Crystal  Symmetry  Theory  G [GPa]  Young's modulus (Y) [GPa]  Poisson ratio (ν)  Mass density [g cm⁻³]  Bulk modulus (K) [GPa]  Elastic anisotropy index Aᵁ
Al9 Hf1 Sc2  P4/mmm  DFT-r2SCAN  76.8  184  0.19  4.18  100  0.00
Ca2TiIr4Si3  P-4m2  DFT-r2SCAN  65.7  173  0.32  9.48  160  0.28